Relaxed structures from a DFT study of Ta on Al's site in Al2SbAs (P-4m2)

They can include metastable forms and reference structures, such as a clean host or a free molecule. Learned potentials proposed many of the starting structures, and made any amorphous part.

A periodic cell (Al23As12Sb12Ta, charge +2), relaxed in r2SCAN+rVV10:
48
Lattice="-4.1789 -8.3578 -5.9181 4.1789 -8.3578 5.9181 -8.3578 4.1789 5.9181" pbc="T T T"
As -6.337 -6.27 -2.961
Al -2.15 -12.554 -1.626
Al -6.277 -8.415 -1.579
Al -2.089 -8.409 -1.556
Al -6.267 -4.133 -1.581
Al -2.091 -4.12 -1.558
Sb -4.189 -8.354 -0.002
Sb -8.359 -4.202 0.005
Sb -4.187 -4.192 0.007
Al -4.182 -10.442 1.582
Al -8.347 -6.29 1.589
Al -4.179 -6.279 1.603
Al -0.01 -6.267 1.594
Al -8.272 -2.089 1.553
Al -4.18 -2.099 1.59
Ta 0.005 -14.618 1.682
Al -0.004 -10.424 1.66
Al 0.006 -2.103 1.655
As -6.278 -10.444 2.933
As -2.107 -10.439 2.959
As -10.422 -6.276 2.965
As -6.276 -6.276 2.958
As -2.087 -6.271 2.95
As -10.37 -2.088 2.975
As -6.249 -2.098 2.97
As -2.094 -2.102 2.951
Al -6.203 -12.52 4.265
Al -6.209 -8.37 4.278
Al -2.091 -8.346 4.307
Al 2.031 -8.332 4.29
Al -6.264 -4.192 4.311
Al -2.097 -4.191 4.306
Al -6.27 -0.003 4.309
Sb -8.342 -12.508 5.909
Sb -8.351 -8.367 5.912
Sb -0.013 -8.376 5.919
Sb -4.169 -8.346 5.918
Sb -8.34 -4.195 5.918
Sb -4.18 -4.179 5.9
Sb -0.017 -4.168 5.916
Sb -8.343 0.02 5.92
Sb -4.193 0.003 5.905
Al -4.187 -6.251 7.492
Al -0.091 -6.268 7.463
Al -4.179 -2.094 7.479
As -6.25 -6.252 8.884
As -2.123 -6.268 8.884
As -6.256 -2.083 8.856

A periodic cell (Al23As12Sb12Ta, atomic moments summing to 1.3 μB), relaxed in r2SCAN+rVV10 with forces of up to 0.19 eV/Å left:
48
Lattice="-4.1789 -8.3578 -5.9181 4.1789 -8.3578 5.9181 -8.3578 4.1789 5.9181" pbc="T T T"
As -6.385 -6.272 -2.913
Al -2.099 -12.538 -1.618
Al -6.303 -8.384 -1.59
Al -2.053 -8.378 -1.57
Al -6.307 -4.161 -1.588
Al -2.055 -4.153 -1.567
Sb -4.184 -8.356 -0.026
Sb -8.376 -4.164 0.019
Sb -4.184 -4.177 -0.024
Al -0.004 -10.46 1.609
Al -4.185 -10.444 1.569
Al -8.353 -6.267 1.589
Al -4.179 -6.268 1.571
Al 0 -6.268 1.591
Al -8.309 -2.074 1.598
Al -4.166 -2.094 1.578
Al 0.02 -2.073 1.607
Ta -0.002 -14.624 1.686
As -6.267 -10.447 2.938
As -6.261 -6.266 2.946
As -2.093 -6.269 2.944
As -2.083 -2.094 2.948
As -2.106 -10.45 2.95
As 2.089 -10.453 2.96
As -10.43 -6.264 2.966
As 2.084 -6.273 2.956
As -10.34 -2.087 3.029
As -6.234 -2.091 2.964
Al -6.256 -12.532 4.295
Al -6.252 -8.359 4.292
Al -2.091 -8.359 4.299
Al 2.077 -8.361 4.303
Al -6.266 -4.184 4.315
Al -2.088 -4.18 4.301
Al -6.268 0.001 4.319
Sb -4.172 -8.356 5.904
Sb -0.008 -8.367 5.902
Sb -8.351 -8.34 5.885
Sb -8.333 -4.193 5.94
Sb -4.173 -4.181 5.905
Sb -0.005 -4.181 5.904
Sb -8.334 0.014 5.943
Sb -4.194 -0.009 5.934
Al -4.2 -6.269 7.496
Al -0.066 -6.274 7.489
Al -4.19 -2.101 7.508
As -2.123 -6.271 8.873
Sb -4.173 -4.188 11.808

A periodic cell (Al23As12Sb12Ta, charge -2, atomic moments summing to 1.1 μB), relaxed in r2SCAN+rVV10:
48
Lattice="-4.1789 -8.3578 -5.9181 4.1789 -8.3578 5.9181 -8.3578 4.1789 5.9181" pbc="T T T"
Ta -4.196 -5.969 -3.775
As -6.513 -6.511 -2.969
Al -5.676 -4.279 -1.976
Al -2.661 -4.313 -1.982
Al -2.033 -12.546 -1.607
Al -2.032 -8.441 -1.634
Al -6.318 -8.471 -1.52
Sb -8.059 -4.255 -0.252
Sb -0.274 -4.113 -0.152
Sb -4.135 -12.521 0.027
Sb -4.149 -8.31 -0.024
Sb -0.001 -12.529 0.065
Sb 0.056 -16.436 0.156
Sb -4.152 -4.113 0.19
Al -8.31 -6.219 1.519
Al -0.002 -6.131 1.53
Al -8.145 -2.241 1.466
Al 0.027 -2.038 1.484
Al -4.166 -10.405 1.602
Al 0.008 -10.372 1.559
Al -4.151 -6.258 1.644
Al -4.095 -2.029 1.714
As -2.059 -10.397 2.937
As -10.413 -6.31 2.896
As -10.157 -2.293 2.866
As -6.26 -10.455 2.981
As 2.022 -10.396 3.003
As -6.26 -6.289 2.977
As -2.044 -6.281 2.987
As 2.062 -6.282 2.976
As -6.194 -2.068 3.003
As -1.99 -2.13 3.001
Al -2.065 -8.367 4.338
Al -6.249 -4.176 4.32
Al -2.06 -4.206 4.349
Al -6.236 -12.522 4.429
Al -6.285 -8.374 4.361
Al 2.178 -8.33 4.402
Al -6.386 0.002 4.395
Sb -4.164 -8.389 5.948
Sb 0.023 -8.357 5.949
Sb -8.337 -4.103 5.915
Sb -4.17 -4.22 5.95
Sb -4.245 -0.048 5.965
Al -0.185 -6.261 7.525
Al -4.262 -6.303 7.572
Al -4.198 -2.124 7.561
As -2.199 -6.255 8.946

A periodic cell (Al23As12Sb12Ta, charge -2, atomic moments summing to 1.9 μB), relaxed in r2SCAN+rVV10 with forces of up to 0.15 eV/Å left:
48
Lattice="-4.1789 -8.3578 -5.9181 4.1789 -8.3578 5.9181 -8.3578 4.1789 5.9181" pbc="T T T"
Ta -4.146 -6.267 -4.135
As -6.408 -6.273 -2.92
Al -2.075 -12.525 -1.647
Al -6.294 -8.351 -1.591
Al -2.047 -8.354 -1.581
Al -6.319 -4.188 -1.591
Al -2.062 -4.175 -1.581
Sb -8.372 -8.356 0.028
Sb -4.173 -8.349 -0.016
Sb -4.184 -4.17 -0.023
Sb -8.4 -4.146 0.011
Sb 0.015 -4.145 0.033
Al -4.188 -10.455 1.566
Al -0.017 -10.535 1.57
Al -4.173 -6.252 1.577
Al -0.001 -6.269 1.577
Al -8.353 -6.241 1.595
Al -8.287 -2.079 1.616
Al -4.135 -2.085 1.587
Al 0.022 -2.005 1.576
As -2.105 -10.466 2.947
As 2.058 -10.493 2.938
As -6.265 -10.445 2.94
As 2.071 -6.282 2.946
As -6.251 -6.242 2.945
As -2.088 -6.269 2.953
As -10.439 -6.23 2.952
As -10.275 -2.086 3.047
As -6.196 -2.085 2.966
As -2.059 -2.079 2.96
Al -6.307 -12.54 4.3
Al -2.092 -8.373 4.303
Al 2.083 -8.393 4.273
Al -6.285 -8.349 4.293
Al -6.256 -4.171 4.317
Al -2.072 -4.174 4.309
Al -6.27 0.005 4.323
Sb -8.369 -8.428 5.871
Sb -4.186 -8.374 5.895
Sb 0.005 -8.36 5.895
Sb 4.14 -8.288 5.876
Sb -8.331 -4.215 5.948
Sb -4.164 -4.184 5.918
Sb 0.021 -4.2 5.901
Al -4.22 -6.291 7.5
Al -0.078 -6.285 7.513
Al -4.193 -2.094 7.521
As -2.155 -6.285 8.869

A periodic cell (Al23As12Sb12Ta, charge -4), relaxed in r2SCAN+rVV10 with forces of up to 0.19 eV/Å left:
48
Lattice="-4.1789 -8.3578 -5.9181 4.1789 -8.3578 5.9181 -8.3578 4.1789 5.9181" pbc="T T T"
Al -4.098 -9.671 -3.89
Ta -4.073 -6.874 -3.837
As -6.463 -6.159 -2.979
As -2.013 -10.585 -2.846
Al -5.642 -8.245 -2.021
Al -2.524 -8.287 -1.942
Al -6.318 -4.175 -1.572
Al -2.017 -12.674 -1.519
Al -1.951 -4.071 -1.491
Sb -8.117 -8.365 -0.149
Sb -0.239 -8.379 -0.131
Sb -4.175 -4.239 -0.009
Sb -8.415 -4.207 0.06
Sb -0.004 -12.897 0.225
Sb -4.161 -8.394 0.155
Sb 0.063 -3.922 0.192
Al -0.038 -6.242 1.438
Al -0.062 -10.534 1.464
Al -8.388 -6.397 1.591
Al -8.236 -2.081 1.601
Al -4.129 -2.141 1.606
Al -4.197 -10.479 1.661
Al -4.207 -6.294 1.672
As 2.008 -10.467 2.905
As 2.026 -6.288 2.888
As -6.295 -10.474 2.966
As -2.086 -10.469 2.98
As -6.307 -6.306 3.026
As -2.075 -6.268 2.955
As -2.095 -2.156 2.975
As -6.196 -2.107 2.998
As -10.17 -1.897 3.038
Al 2.032 -8.367 4.194
Al -6.286 -12.573 4.269
Al -2.071 -8.357 4.276
Al -2.129 -4.192 4.314
Al -6.355 -8.426 4.409
Al -6.369 -4.197 4.378
Al -6.254 -0.029 4.457
Sb -4.151 -8.367 5.888
Sb 0.011 -8.398 5.902
Sb -4.222 -4.199 5.944
Sb -0.032 -4.18 5.915
Al -4.231 -6.293 7.528
Al -0.106 -6.287 7.479
Al -4.206 -2.021 7.462
As -2.143 -6.332 8.88
Sb -4.235 -4.261 11.617

A periodic cell (Al23As12Sb12Ta, charge -4, atomic moments summing to 1.9 μB), relaxed in r2SCAN+rVV10 with forces of up to 0.17 eV/Å left:
48
Lattice="-4.1789 -8.3578 -5.9181 4.1789 -8.3578 5.9181 -8.3578 4.1789 5.9181" pbc="T T T"
Ta -4.127 -6.928 -3.869
As -6.436 -6.127 -2.969
Al -5.796 -8.276 -1.928
Al -2.484 -8.296 -1.942
Al -1.989 -12.657 -1.554
Al -6.332 -4.145 -1.545
Al -1.966 -4.058 -1.503
Sb -0.206 -8.379 -0.124
Sb -8.13 -8.331 -0.143
Sb -4.17 -4.195 -0.007
Sb -4.139 -8.356 0.126
Sb -8.426 -4.152 0.075
Sb -0.015 -12.894 0.2
Sb 0.061 -3.91 0.171
Al -0.031 -6.228 1.436
Al -0.072 -10.543 1.452
Al -4.183 -10.473 1.631
Al -8.34 -6.337 1.581
Al -4.148 -2.095 1.595
Al -4.191 -6.252 1.658
Al -8.277 -2.046 1.652
Al 0.083 -1.481 1.916
As 1.994 -10.475 2.868
As -2.064 -6.25 2.948
As -6.275 -10.46 2.955
As -2.093 -10.452 2.976
As -10.341 -6.39 3.03
As -6.279 -6.275 3.017
As -6.197 -2.073 3.001
As -2.093 -2.136 2.954
As -10.25 -1.891 3.048
Al 2.016 -8.372 4.134
Al -6.271 -12.576 4.262
Al -2.082 -8.339 4.285
Al -2.106 -4.18 4.31
Al -6.375 -8.406 4.394
Al -6.349 -4.174 4.364
Al -6.246 0.005 4.429
Sb -4.172 -8.367 5.882
Sb 0.016 -8.364 5.883
Sb -4.2 -4.181 5.926
Sb -0.003 -4.171 5.888
Al -4.169 -2.013 7.445
Al -4.23 -6.287 7.506
Al -0.086 -6.267 7.483
As -6.307 -2.091 8.76
As -2.138 -6.333 8.851
Sb -4.262 -4.221 11.558

A periodic cell (Al23As12Sb12Ta, charge -3, atomic moments summing to 0.6 μB), relaxed in r2SCAN+rVV10 with forces of up to 0.13 eV/Å left:
48
Lattice="-4.1789 -8.3578 -5.9181 4.1789 -8.3578 5.9181 -8.3578 4.1789 5.9181" pbc="T T T"
Al -4.124 -9.624 -3.805
Ta -4.122 -6.863 -3.754
As -6.483 -6.13 -2.96
Al -5.905 -8.323 -1.951
Al -2.341 -8.345 -1.908
Al -6.331 -4.126 -1.578
Al -1.977 -12.675 -1.519
Al -1.949 -4.067 -1.481
Sb -8.152 -8.367 -0.159
Sb -0.178 -8.393 -0.104
Sb -4.149 -8.364 0.045
Sb -4.182 -4.23 -0.029
Sb -8.411 -4.202 0.064
Sb 0.005 -12.922 0.245
Sb 0.062 -3.908 0.205
Al -0.009 -6.231 1.44
Al -0.042 -10.552 1.472
Al -4.192 -10.452 1.596
Al -8.364 -6.39 1.578
Al -4.196 -6.299 1.634
Al -8.253 -2.087 1.618
Al -4.15 -2.142 1.587
As -6.284 -10.461 2.941
As 2.015 -10.461 2.923
As -2.091 -10.441 2.943
As -2.063 -6.291 2.928
As -10.361 -6.434 3.037
As -6.29 -6.322 3.004
As -2.115 -2.208 2.955
As -6.202 -2.107 2.992
As -10.201 -1.901 3.051
Al 2.051 -8.358 4.218
Al -6.28 -12.553 4.283
Al -2.086 -8.357 4.281
Al -2.119 -4.237 4.307
Al -6.37 -8.427 4.41
Al -6.342 -4.211 4.351
Al -6.286 -0.03 4.442
Sb -4.173 -8.375 5.9
Sb 0.009 -8.386 5.902
Sb -4.21 -4.21 5.926
Sb -0.004 -4.186 5.889
Al -4.183 -2.04 7.441
Al -4.237 -6.291 7.531
Al -0.125 -6.276 7.482
As -6.294 -2.106 8.804
As -2.153 -6.319 8.891
Sb -4.225 -4.182 11.689

A periodic cell (Al23As12Sb12Ta, charge -3, atomic moments summing to 1.6 μB), relaxed in r2SCAN+rVV10 with forces of up to 0.19 eV/Å left:
48
Lattice="-4.1789 -8.3578 -5.9181 4.1789 -8.3578 5.9181 -8.3578 4.1789 5.9181" pbc="T T T"
Al -4.099 -9.731 -3.862
Ta -4.111 -6.887 -3.789
As -6.483 -6.178 -2.982
Al -5.944 -8.312 -1.857
Al -2.345 -8.331 -1.853
Al -6.325 -4.178 -1.572
Al -1.984 -12.674 -1.526
Al -1.954 -4.095 -1.487
Sb -8.181 -8.357 -0.126
Sb -0.157 -8.407 -0.088
Sb -4.179 -4.209 -0.013
Sb -4.151 -8.345 0.084
Sb -8.408 -4.18 0.052
Sb 0.004 -12.91 0.22
Sb 0.059 -3.925 0.194
Al -0.016 -6.239 1.445
Al -0.048 -10.569 1.481
Al -4.189 -10.456 1.61
Al -8.343 -6.351 1.578
Al -8.238 -2.061 1.609
Al -4.152 -2.105 1.58
Al -4.194 -6.269 1.657
As -6.28 -10.468 2.946
As 2.006 -10.49 2.903
As -2.062 -6.274 2.939
As -2.095 -10.471 2.96
As -10.328 -6.408 3.046
As -6.286 -6.304 3.011
As -2.111 -2.158 2.956
As -6.195 -2.095 2.996
As -10.169 -1.944 3.064
Al 2.033 -8.38 4.182
Al -6.299 -12.565 4.292
Al -2.082 -8.361 4.277
Al -2.107 -4.204 4.309
Al -6.361 -8.424 4.404
Al -6.336 -4.199 4.355
Al -6.283 -0.016 4.426
Sb -4.163 -8.363 5.883
Sb 0.002 -8.368 5.888
Sb -4.2 -4.2 5.922
Sb -0.009 -4.171 5.886
Al -4.24 -6.289 7.516
Al -0.138 -6.261 7.473
Al -4.181 -2.046 7.452
As -6.3 -2.108 8.786
As -2.165 -6.316 8.878
Sb -4.267 -4.212 11.652

A periodic cell (Al23As12Sb12Ta, charge -1, atomic moments summing to 1.6 μB), relaxed in r2SCAN+rVV10 with forces of up to 0.18 eV/Å left:
48
Lattice="-4.1789 -8.3578 -5.9181 4.1789 -8.3578 5.9181 -8.3578 4.1789 5.9181" pbc="T T T"
As -6.328 -6.27 -2.917
Al -2.102 -12.529 -1.667
Al -6.286 -8.354 -1.579
Al -2.063 -8.368 -1.567
Al -6.297 -4.182 -1.58
Al -2.078 -4.154 -1.559
Sb -4.176 -8.356 0
Sb 0.016 -8.388 0.032
Sb -8.389 -4.159 0.006
Sb -4.187 -4.171 0.006
Sb 0.011 -4.15 0.034
Al -4.179 -10.459 1.577
Al -0.016 -10.511 1.587
Al -8.365 -6.253 1.591
Al -4.175 -6.264 1.591
Al -0.004 -6.269 1.579
Al -8.309 -2.077 1.602
Al -4.161 -2.079 1.595
Al 0.008 -2.028 1.587
Ta 0.07 -14.62 1.703
As -6.269 -10.452 2.934
As 2.067 -10.489 2.938
As -2.1 -10.466 2.958
As -6.268 -6.26 2.951
As -2.086 -6.268 2.957
As -10.449 -6.231 2.951
As -6.237 -2.086 2.974
As -2.075 -2.076 2.966
As -10.302 -2.08 3.079
Al -6.286 -12.54 4.292
Al -6.273 -8.36 4.289
Al -2.08 -8.368 4.306
Al 2.066 -8.384 4.254
Al -6.271 -4.181 4.326
Al -2.07 -4.175 4.312
Al -6.279 0.008 4.326
Sb -8.389 -8.378 5.847
Sb -4.178 -8.363 5.892
Sb 0.011 -8.358 5.901
Sb -4.167 -4.185 5.905
Sb 0.022 -4.195 5.904
Sb -4.196 0.002 5.934
Al -4.208 -6.28 7.499
Al -0.029 -6.279 7.517
Al -4.193 -2.097 7.506
As -2.127 -6.277 8.862
As -6.282 -2.1 8.854
Sb -4.22 -4.156 11.769

A periodic cell (Al23As12Sb12Ta, charge +1, atomic moments summing to 0.6 μB), relaxed in r2SCAN+rVV10 with forces of up to 0.18 eV/Å left:
48
Lattice="-4.1789 -8.3578 -5.9181 4.1789 -8.3578 5.9181 -8.3578 4.1789 5.9181" pbc="T T T"
As -6.402 -6.28 -2.939
Al -2.106 -12.551 -1.612
Al -6.288 -8.413 -1.587
Al -2.073 -8.397 -1.567
Al -6.281 -4.143 -1.595
Al -2.075 -4.128 -1.566
Sb 0.009 -16.69 0.017
Sb -4.187 -8.349 -0.017
Sb -8.368 -4.189 -0.005
Sb -4.186 -4.19 -0.011
Al -4.185 -10.442 1.572
Al -0.006 -10.443 1.618
Al -8.348 -6.277 1.587
Al -4.181 -6.274 1.591
Al -0.005 -6.266 1.591
Al -8.264 -2.083 1.553
Al -4.163 -2.096 1.578
Al 0.021 -2.09 1.617
Ta 0.002 -14.622 1.773
As -6.273 -10.445 2.932
As -2.106 -10.442 2.948
As -2.09 -6.269 2.946
As -2.081 -2.106 2.943
As 2.091 -10.433 2.963
As -10.421 -6.275 2.967
As -6.272 -6.274 2.957
As -10.312 -2.084 3
As -6.228 -2.095 2.96
Al -6.251 -12.518 4.285
Al -6.247 -8.371 4.291
Al -2.092 -8.353 4.297
Al 2.072 -8.337 4.303
Al -6.265 -4.185 4.311
Al -2.095 -4.186 4.303
Al -6.271 -0.004 4.309
Sb -8.345 -8.375 5.934
Sb -0.009 -8.371 5.903
Sb -4.171 -8.345 5.903
Sb -8.338 -4.185 5.924
Sb -4.178 -4.181 5.902
Sb -0.009 -4.17 5.904
Sb -8.34 0.009 5.926
Sb -4.194 -0.002 5.914
Al -4.203 -6.259 7.495
Al -0.108 -6.269 7.465
Al -4.185 -2.097 7.49
As -2.14 -6.266 8.884
As -6.263 -2.085 8.863

A periodic cell (Al23As12Sb12Ta, charge -1, atomic moments summing to 1.6 μB), relaxed in r2SCAN+rVV10 with forces of up to 0.35 eV/Å left:
48
Lattice="-4.1789 -8.3578 -5.9181 4.1789 -8.3578 5.9181 -8.3578 4.1789 5.9181" pbc="T T T"
Ta -4.066 -6.27 -4.177
As -6.32 -6.276 -2.922
Al -2.093 -12.525 -1.662
Al -6.274 -8.353 -1.585
Al -2.054 -8.363 -1.565
Al -6.268 -4.2 -1.6
Al -2.077 -4.156 -1.568
Sb -0.037 -16.646 -0.03
Sb -4.144 -12.556 -0.003
Sb -8.357 -8.357 0.024
Sb -4.167 -8.361 0.006
Sb 0.023 -8.389 0.044
Sb -8.37 -4.16 0.003
Sb -4.175 -4.175 0.009
Sb 0.012 -4.133 0.04
Al -4.174 -10.463 1.59
Al -0.003 -10.517 1.59
Al -8.354 -6.25 1.597
Al -4.163 -6.267 1.597
Al 0.007 -6.26 1.581
Al -8.275 -2.082 1.6
Al -4.139 -2.081 1.602
Al 0.019 -2.009 1.589
As -6.267 -10.453 2.946
As 2.076 -10.485 2.95
As 2.082 -6.281 2.947
As -2.088 -10.47 2.959
As -6.256 -6.264 2.958
As -2.073 -6.274 2.961
As -10.438 -6.223 2.956
As -6.212 -2.085 2.98
As -2.059 -2.084 2.974
As -10.248 -2.078 3.087
Al -6.288 -12.538 4.314
Al -6.269 -8.36 4.305
Al -2.071 -8.375 4.309
Al 2.086 -8.379 4.274
Al -6.264 -4.182 4.331
Al -2.06 -4.182 4.319
Al -6.27 0.01 4.339
Sb -8.387 -8.399 5.866
Sb -4.168 -8.36 5.904
Sb 0.023 -8.36 5.908
Sb -4.162 -4.186 5.913
Al -4.199 -6.278 7.514
Al -0.02 -6.282 7.53
Al -4.188 -2.098 7.514
As -2.119 -6.275 8.875

A periodic cell (Al47As24Sb24Ta, charge +2), relaxed in r2SCAN+rVV10 with forces of up to 0.10 eV/Å left:
96
Lattice="0 8.3578 11.8363 8.3578 -12.5367 0 8.3578 12.5367 0" pbc="T T T"
Sb 8.358 -12.473 0
Sb 4.179 -4.176 0.007
Sb 12.535 -4.179 0.007
Sb 4.191 -0.013 0.006
Sb 8.359 -0.012 0.005
Sb 12.526 -0.014 0.008
Sb 4.191 4.201 0.007
Sb 8.358 4.199 0.006
Sb 12.527 4.2 0.006
Sb 8.358 8.401 0
Al 4.191 -2.099 1.605
Al 8.358 -2.112 1.598
Al 12.525 -2.101 1.604
Al 4.268 2.093 1.558
Al 8.358 2.093 1.587
Al 12.448 2.094 1.558
Al 4.193 6.283 1.607
Al 8.358 6.296 1.603
Al 12.524 6.284 1.606
Ta 8.357 -10.448 1.705
Al 8.36 -6.269 1.653
Al 8.36 10.449 1.657
As 6.258 -6.26 2.965
As 10.46 -6.261 2.967
As 6.273 -2.09 2.961
As 10.442 -2.091 2.96
As 2.161 2.092 2.976
As 6.289 2.092 2.977
As 10.425 2.092 2.976
As 14.553 2.092 2.975
As 6.274 6.272 2.966
As 10.442 6.272 2.964
As 6.257 10.441 2.965
As 10.46 10.442 2.968
Al 6.265 -4.167 4.331
Al 10.45 -4.167 4.332
Al 6.274 -0.007 4.321
Al 10.441 -0.006 4.319
Al 6.277 4.187 4.328
Al 10.437 4.189 4.327
Al 6.273 8.348 4.336
Al 10.444 8.348 4.336
Al 2.093 -0.05 4.362
Al 14.624 -0.052 4.362
Al 2.097 4.233 4.365
Al 14.621 4.234 4.363
Sb 8.357 -4.18 5.913
Sb 4.194 0.011 5.927
Sb 8.359 0.004 5.913
Sb 12.522 0.014 5.925
Sb 4.197 4.175 5.933
Sb 8.358 4.18 5.927
Sb 12.521 4.172 5.931
Sb 4.181 8.351 5.922
Sb 8.359 8.359 5.926
Sb 12.535 8.353 5.922
Sb 8.359 12.54 5.935
Sb 8.359 16.716 5.934
Al 8.358 -6.253 7.516
Al 8.358 -2.087 7.489
Al 4.171 2.09 7.532
Al 8.358 2.085 7.509
Al 12.546 2.091 7.532
Al 4.185 6.272 7.525
Al 8.358 6.269 7.517
Al 12.532 6.272 7.522
Al 4.205 10.445 7.505
Al 8.359 10.441 7.523
Al 12.515 10.445 7.506
Al 8.358 14.629 7.531
As 6.27 -2.087 8.854
As 10.447 -2.087 8.851
As 6.276 2.09 8.882
As 10.441 2.09 8.881
As 2.083 6.271 8.881
As 6.272 6.26 8.884
As 10.444 6.26 8.882
As 14.631 6.272 8.881
As 6.273 10.449 8.886
As 10.445 10.449 8.885
As 6.273 14.637 8.89
As 10.443 14.635 8.889
Al 6.209 -0.009 10.203
Al 10.509 -0.01 10.201
Al 10.454 4.176 10.248
Al 2.149 8.372 10.202
Al 6.278 8.352 10.234
Al 10.438 8.352 10.234
Al 14.566 8.371 10.204
Al 6.278 12.541 10.236
Al 10.438 12.541 10.237
Al 2.095 4.187 10.251
Al 6.262 4.176 10.25
Al 14.619 4.188 10.252
Sb 8.36 -0.065 11.834
Sb 8.359 4.138 11.835

A periodic cell (Al47As24Sb24Ta, atomic moments summing to 1.2 μB), relaxed in r2SCAN+rVV10:
96
Lattice="0 8.3578 11.8363 8.3578 -12.5367 0 8.3578 12.5367 0" pbc="T T T"
Sb 4.177 -4.174 0.005
Sb 8.358 -4.179 0.01
Sb 12.537 -4.176 0.004
Sb 4.178 -0.001 0.002
Sb 8.358 0.004 0.008
Sb 12.536 -0.001 0
Sb 4.181 4.181 -0.001
Sb 8.358 4.182 0.004
Sb 8.358 8.361 0.006
Al 8.359 -6.276 1.599
Al 4.181 -2.086 1.602
Al 8.358 -2.086 1.602
Al 12.535 -2.087 1.6
Al 4.231 2.091 1.594
Al 8.36 2.094 1.599
Al 12.488 2.091 1.592
Al 4.181 6.269 1.598
Al 8.357 6.27 1.6
Al 12.534 6.27 1.596
Al 8.358 10.457 1.6
Ta 8.356 -10.442 1.702
As 6.266 -6.262 2.958
As 10.45 -6.263 2.961
As 6.269 -2.086 2.966
As 10.446 -2.086 2.966
As 2.189 2.092 3.014
As 6.291 2.093 2.973
As 10.428 2.092 2.973
As 14.526 2.092 3.016
As 6.268 6.269 2.962
As 10.446 6.269 2.961
As 6.266 10.445 2.962
As 10.449 10.446 2.963
Al 6.267 -4.178 4.326
Al 10.447 -4.177 4.327
Al 2.116 -0.018 4.346
Al 6.27 0 4.332
Al 10.444 0 4.332
Al 14.601 -0.02 4.345
Al 2.115 4.204 4.345
Al 6.271 4.185 4.33
Al 10.443 4.185 4.328
Al 14.602 4.205 4.342
Al 6.269 8.358 4.326
Al 10.445 8.358 4.325
Sb 8.358 -8.356 5.91
Sb 8.357 -4.179 5.921
Sb 4.194 -0.009 5.944
Sb 8.358 0 5.927
Sb 12.522 -0.008 5.943
Sb 4.196 4.192 5.939
Sb 8.359 4.183 5.925
Sb 12.521 4.19 5.937
Sb 4.181 8.355 5.919
Sb 8.358 8.362 5.923
Sb 12.535 8.355 5.918
Sb 8.359 12.542 5.911
Al 8.358 -6.27 7.514
Al 8.357 -2.091 7.518
Al 4.176 2.094 7.521
Al 8.358 2.092 7.519
Al 12.54 2.095 7.519
Al 4.191 6.276 7.529
Al 8.357 6.273 7.52
Al 12.524 6.276 7.526
Al 4.179 10.437 7.524
Al 12.537 10.437 7.524
Al 8.358 10.456 7.515
Al 8.358 14.631 7.511
As 6.268 -2.094 8.879
As 10.447 -2.092 8.876
As 6.266 2.097 8.879
As 10.451 2.097 8.878
As 2.093 6.264 8.875
As 6.275 6.274 8.892
As 10.439 6.274 8.89
As 14.621 6.265 8.874
As 6.271 10.45 8.883
As 10.444 10.45 8.883
As 6.272 14.631 8.879
As 10.443 14.63 8.88
Al 6.26 0.001 10.227
Al 10.457 0.002 10.227
Al 2.088 4.181 10.246
Al 10.445 4.182 10.248
Al 14.626 4.182 10.245
Al 2.097 8.355 10.229
Al 6.271 8.363 10.25
Al 10.443 8.362 10.248
Al 14.618 8.353 10.231
Al 6.271 12.542 10.243
Al 10.445 12.542 10.243
Al 6.269 4.181 10.251
Sb 8.36 -4.169 11.822
Sb 8.359 -0.008 11.818
Sb 12.536 12.539 11.834

A periodic cell (Al47As24Sb24Ta, charge +1, atomic moments summing to 0.7 μB), relaxed in r2SCAN+rVV10:
96
Lattice="0 8.3578 11.8363 8.3578 -12.5367 0 8.3578 12.5367 0" pbc="T T T"
Sb 8.361 -12.486 0.029
Sb 8.362 -8.411 0.026
Sb 4.179 -4.176 0.003
Sb 8.36 -4.189 0.003
Sb 12.538 -4.178 0.003
Sb 8.361 0 0
Sb 8.36 4.187 0
Sb 8.36 8.371 0.004
Al 8.361 -6.274 1.607
Al 4.188 -2.092 1.6
Al 8.36 -2.093 1.594
Al 12.532 -2.093 1.6
Al 4.269 2.094 1.563
Al 8.36 2.094 1.589
Al 12.45 2.095 1.563
Al 4.189 6.276 1.602
Al 8.36 6.276 1.598
Al 12.531 6.277 1.6
Al 8.362 10.454 1.611
Ta 8.357 -10.447 1.779
As 6.266 -6.254 2.955
As 10.454 -6.256 2.958
As 6.273 -2.087 2.959
As 10.445 -2.088 2.959
As 2.209 2.092 2.998
As 6.297 2.093 2.974
As 10.422 2.094 2.973
As 14.508 2.094 2.999
As 6.274 6.269 2.963
As 10.445 6.27 2.961
As 6.266 10.436 2.957
As 10.455 10.436 2.96
Al 6.268 -4.17 4.326
Al 10.45 -4.17 4.327
Al 2.104 -0.047 4.348
Al 6.275 -0.004 4.322
Al 10.442 -0.004 4.322
Al 14.617 -0.047 4.347
Al 6.275 4.187 4.329
Al 10.441 4.188 4.327
Al 6.272 8.352 4.33
Al 10.448 8.351 4.331
Al 2.105 4.231 4.352
Al 14.613 4.232 4.351
Sb 8.359 -4.18 5.916
Sb 4.195 0.002 5.929
Sb 8.359 0.003 5.919
Sb 12.525 0.004 5.927
Sb 0.001 4.179 5.92
Sb 4.195 4.185 5.936
Sb 8.359 4.179 5.926
Sb 12.522 4.181 5.935
Sb 4.182 8.354 5.919
Sb 8.36 8.36 5.923
Sb 12.539 8.354 5.92
Sb 8.361 12.546 5.918
Al 8.359 -6.26 7.517
Al 8.359 -2.089 7.502
Al 4.178 2.09 7.526
Al 8.36 2.088 7.517
Al 12.541 2.09 7.526
Al 4.183 6.277 7.528
Al 8.359 6.27 7.517
Al 12.537 6.276 7.527
Al 4.193 10.442 7.511
Al 12.529 10.442 7.513
Al 8.36 10.45 7.515
Al 8.36 14.631 7.52
As 6.272 -2.089 8.865
As 10.448 -2.088 8.862
As 6.274 2.088 8.887
As 10.445 2.089 8.886
As 2.085 6.274 8.886
As 6.274 6.265 8.883
As 10.445 6.266 8.881
As 14.633 6.274 8.887
As 10.446 10.45 8.88
As 6.273 10.45 8.88
As 6.273 14.635 8.881
As 10.446 14.634 8.88
Al 6.256 -0.011 10.226
Al 10.466 -0.012 10.223
Al 2.091 4.183 10.249
Al 6.268 4.18 10.249
Al 10.45 4.18 10.248
Al 14.627 4.184 10.25
Al 2.107 8.373 10.226
Al 6.276 8.357 10.235
Al 10.444 8.357 10.236
Al 14.613 8.373 10.227
Al 6.276 12.543 10.235
Al 10.443 12.542 10.235
Sb 12.536 8.35 11.834
Sb 4.185 8.35 11.833
Sb 4.185 12.553 11.831
Sb 12.535 12.553 11.83
